Computed values

alpha-quartz silicon dioxide in P3221, No. 154, Ge_Si–H_i complex, charge state +1, C1 symmetry
functional: r2SCAN meta-GGA
H–O bond length at the defect (72-site supercell, single k-point): 0.989 angstrom
H···O distance from the defect's H to the nearest acceptor it faces (72-site supercell, single k-point): 2.125 angstrom
total spin magnetic moment: 0 μB

reaction Ru(dmpd)* + O* → Ru(CH3C(CH2)CHC(CH2)CH2)* + OH* on Ru(10-15), dmpd: 2,4-dimethylpentadienyl
functional: rev-vdW-DF2
transition-state C–H bond length for the bond being broken: 1.58 angstrom
dTS(H-O), forming bond: 1.12 angstrom
magnitude of the imaginary vibrational wavenumber at the saddle point, slab kept rigid: 919 cm^-1
net Bader charge of the adsorbate at the transition state: -0.90 e
zero-point energy contribution to the forward activation barrier: -0.16 eV

an isolated pair of neutral Mn and Br atoms, lowest electronic state found, relative to the separate atoms
functional: scalar-relativistic ωB97M-V
remark: not checked against measurements
interaction energy ΔE_int at 0.25 Å: 9145.7 eV
interaction energy ΔE_int at 0.3 Å: 5999.1 eV
interaction energy ΔE_int at 0.35 Å: 4099.6 eV
interaction energy ΔE_int at 0.4 Å: 2781.7 eV
interaction energy ΔE_int at 0.45 Å: 1952.0 eV
interaction energy ΔE_int at 0.5 Å: 1418.1 eV

wurtzite gallium(III) nitride in P63mc, No. 186, P_Ga, charge +2, C3v symmetry, local vibrational mode: the 4th highest of 5, 2-fold degenerate, in a phonon gap
functional: r2SCAN meta-GGA
remark: its lab check passed, but had no case like this
harmonic frequency: 364 cm^-1

(111) surface of silicon with one H atop every top-layer Si atom, etch step (*Si)SiF3 + H2O(g) → *SiH + SiF3(OH)(g) (H2O breaking the last Si-Si back bond), 1.15 nm² surface cell
functional: transition-state theory on r2SCAN+rVV10
remark: this method missed its lab check on barriers
log10 of the rate per empty site in s⁻¹ for gas-phase reactant at 1 Torr crossing the barrier at 25 °C: -17.4
log10 of the rate per empty site in s⁻¹ for gas-phase reactant at 1 Torr crossing the barrier at 250 °C: -8.9
log10 of the rate per empty site in s⁻¹ for gas-phase reactant at 1 Torr crossing the barrier at 600 °C: -4.3
log10 of the first-order rate constant in s⁻¹ for reaction of the adsorbed reactant at 25 °C: -11.1
log10 of the first-order rate constant in s⁻¹ for reaction of the adsorbed reactant at 250 °C: -1.6

the reaction HCOOH* → HCOO* + H* on Mo(110) precovered with 10.7 O per nm², 1.12 nm² cell
functional: r2SCAN+rVV10//rev-vdW-DF2
remark: the same calculation in rev-vdW-DF2 missed its lab check on clean surfaces' barriers; the layer has a lower arrangement that the search missed; counts from the reactant's rearranged layer; the top may be too high, as its layer is in a higher form than the reactant's
transition-state destabilization relative to the clean surface, both energies referenced to the gas (positive = less stable): 1.04 eV

fluorinated m-HfO2(-111) with 18.3 F/nm², ligand transfer F* + TiCl4 → Cl* + TiFCl3, which hands Cl to a top Hf atom (originally bonded to 5 F and 3 O; already with 1 Cl in place of as many F), 1.31 nm² surface cell
functional: r2SCAN+rVV10
remark: this method missed its lab check on barriers; the saddle may be that of another motion; the starting surface has a lower form; the surface is metastable, as it has a lower form
intrinsic barrier from the adsorbed state: 0.38 eV
transition-state energy relative to the separated reactants: -0.22 eV
reverse barrier from an intermediate: 0.05 eV

amorphous In-Zn-O with In:Zn = 1:3, O atom (bonded to 1 In and 3 Zn; 3.68 Å from the defect) at interstitial H (charge -1; as a hydroxyl; nearest metals Zn at 2.0 Å, Zn at 2.2 Å, Zn at 2.6 Å, In at 2.6 Å and Zn at 2.7 Å)
functional: LAK on r2SCAN geometries
remark: such values missed their lab check; a learned potential made the glass; it may ionize in a larger cell; metals trap two of the electrons, and in HSE06 such forms are almost never as stable as charge +1
¹⁷O quadrupolar coupling constant C_Q: 3.01 MHz

V_O near the a-HfO2/a-In3GaZn2O8 interface, mixed Ga/In/Zn coordination (1/2/1), 1.7 Å inside a-In3GaZn2O8 from interface 1
functional: HSE06 hybrid DFT
remark: one site in one model; the glass itself may hold the carrier; a nearby site is lower; a lower state of another sort isn't counted; a lower structure may be missing; this method missed its lab check; includes rebonding
configuration coordinate displacement ΔQ for the +2/0 transition: 16.6 amu^½ Å

ZrO2:Sc,Ta (3.12 and 3.12 cat%, respectively) in the monoclinic P21/c phase, fully relaxed Zr30ScTaO64 supercell, one special quasi-random structure
functional: r2SCAN+rVV10
average clamped static dielectric constant: 19.9
lowest eigenvalue of the clamped static dielectric tensor: 16.2
intermediate principal value of the clamped static dielectric tensor: 20.9
maximum principal value of the clamped static dielectric tensor (constant strain): 22.7

wurtzite aluminum nitride, Pd_Al
functional: r2SCAN meta-GGA
remark: the spin is unsure
Pd local moment for q = +2 (PAW sphere): 0.39 μB
Pd local moment for q = +1 (PAW sphere): 0.80 μB
Pd local moment for q = 0 (PAW sphere): 1.34 μB
Pd local moment for q = -1 (PAW sphere): 1.06 μB
Pd local moment for q = -2 (PAW sphere): 0.59 μB

a free-standing (101) film of 8 cation layers cut from polar orthorhombic (Pca21) ZrO2, polar axis c, with 1 × (3 O replaced by 2 N) on each face per 37 Å² cell, faces named by its polarization as cut
functional: r2SCAN+rVV10
remark: not checked against measurements; the film left that phase as it relaxed, and what it became depends on the search
average metal–nitrogen bond distance for N bonded to 3 cations at the negatively poled surface: 2.13 angstrom
mean QTAIM charge of N coordinated by 3 cations at the negative-polarization surface: -1.74 e
average metal–oxygen bond distance for O bonded to 3 cations at the negatively poled surface: 2.12 angstrom
mean QTAIM charge of O coordinated by 3 cations at the negative-polarization surface: -1.32 e

gaseous RuF(NH2), name: amidofluororuthenium
functional: ωB97M-V//ωB97X-D3(BJ)
anion relaxation energy (E_relaxed − E_neutral geometry): -0.08 eV

bare W(110) surface, reaction [S]* + Mo(MeCp)(CO)2(NO) → [S]Mo(MeCp)(CO)(NO)* + CO (Mo(MeCp)(CO)2(NO) = dicarbonyl(methylcyclopentadienyl)(nitrosyl)molybdenum) at a full inhibitor layer of butanethiol (bound by BuSH → C4H9* + S* + ½ H2; 2.7 per nm²), surface cell area 1.48 nm², p = 10 Pa
functional: transition-state theory on optB88-vdW//r2SCAN+rVV10
remark: not checked against measurements; with estimated vibrations
log10[k(250 °C)/s⁻¹] for the adsorbed precursor state reacting: -4.5

gas-phase dissociation HfCp2Br2⁻ → HfCpBr2⁻ + Cp
functional: ωB97M-V//ωB97X-D3(BJ)
remark: not checked against measurements; a ground state's spin is unsure
fragmentation energy at 0 K: 4.03 eV

TaC in Fm-3m, Si migration by the interstitial mechanism
functional: PBEsol on r2SCAN geometries
remark: not checked against measurements
migration barrier in all three dimensions: 3.01 eV
dissolution energy of Si at the rate-limiting saddle point (reference: bulk silicon): 10.28 eV

bare C54-phase TiSi2(001), reaction MoCp2H2 → MoH2(C5H5)* + C5H5* (MoCp2H2 = bis(cyclopentadienyl)dihydridomolybdenum), 1.57 nm² supercell
functional: RPBE//r2SCAN+rVV10
remark: r2SCAN+rVV10 missed its lab check on barriers; a higher saddle may lie on the way; other bonds change too; the slab has a lower form
transition-state energy relative to the separated reactants: 0.53 eV

Y-substituted wurtzite AlN (33.3% cation-site substitution), single-domain (0001) epitaxial film, +1% biaxial strain, alloy modeled by one Al32Y16N48 SQS
functional: r2SCAN+rVV10
remark: not checked against measurements
C11: 250 GPa
C12: 128 GPa
C13: 117 GPa
C33: 218 GPa
C44: 83 GPa

amorphous In-Ga-O with In:Ga = 2:1, O atom (bonded to 4 In; to 5 In without the defect; 2.65 Å from the defect) at an O vacancy holding two H (charge 0; as two H on metals; the missing O was bonded to 4 In; nearest metals In at 2.1 Å, In at 2.2 Å, In at 2.6 Å, In at 2.6 Å and In at 3.5 Å)
functional: LAK on r2SCAN geometries
remark: such values missed their lab check; a learned potential made the glass
¹⁷O quadrupolar coupling constant C_Q: -1.57 MHz

a Ge dangling bond (backed by two Ge and one O) near the interface of GeO2 on Ge(001), 0.9 Å into the Ge from interface 1, total charge 0, reaction: Ge• + H2O → Ge-OH + H
functional: r2SCAN meta-GGA
remark: one path at one site in one model; the released atom ends up bonded, not free; an end point may not be fully relaxed; more than one step, with one saddle converged; not checked against measurements
apparent activation energy relative to the separated neutral dangling bond and gas-phase H2O: 1.59 eV

amorphous Ga2O3, Ga atom (bonded to 4 O; 3.40 Å from the defect) at interstitial H (charge -1; as H on metal; nearest metals Ga at 1.5 Å, Ga at 2.3 Å, Ga at 3.0 Å, Ga at 3.4 Å and Ga at 3.5 Å)
functional: r2SCAN meta-GGA
remark: not checked against measurements; a learned potential made the glass; usually not the lowest form at this charge; includes a lasting rearrangement of the glass; without the cell's charged background, about 0.2 eV higher per unit of positive charge; with the core hole its sign may differ
initial-state gallium 1s core-electron binding energy minus its mean value in the film without defects: -0.17 eV
initial-state Ga 1s core-level binding energy shift relative to the same atom in the defect-free structure: -0.28 eV

gas-phase reaction HfCp2Cl2 + Si(O)(OSiH3)2 → Hf(OSi(OSiH3)2(cyclo[CHCHCHCHCH]))CpCl2, second reactant: a molecular model of a silanone, which is an Si=O; surface modeled: silica
functional: ωB97X-D3(BJ)
distance between the Hf and C atoms of the reacting bond in the first reactant: 2.48 angstrom
Mayer bond order in reactant 1 of the Hf–C bond involved in the reaction: 1.80
Hirshfeld charge q_Hf in reactant 1: 0.51 e

AuAl2 in Fm-3m, Au-Al divacancy
functional: RPBE
remark: the same calculation in r2SCAN missed its lab check on diffusion in compounds
effective formation energy at 300 °C and exact stoichiometry: 2.91 eV

the gas-phase reaction LaCp3 + NH3 → LaCp2(NH2) + CpH
functional: transition-state theory on ωB97M(2)//PBE0-D3(BJ)
remark: not checked against measurements; the saddle lies below the separated products; the barrier from the reactants' complex may be much higher
log10 of the pseudo-first-order rate coefficient (s⁻¹) at 200 °C under 100 Pa of the co-reactant: -7.5
log10 of the pseudo-first-order rate coefficient (s⁻¹) at 300 °C under 100 Pa of the co-reactant: -5.6
log10 of the pseudo-first-order rate coefficient (s⁻¹) at 400 °C under 100 Pa of the co-reactant: -4.3